DFT results

Calculations on the (110) InRhHf₄ surface (P4/mmm) (9.1 Å thick) with DFT (PBEsol) yield an electronic density of states near the Fermi level (within about 0.2 eV) of 0.897 states/eV per atom.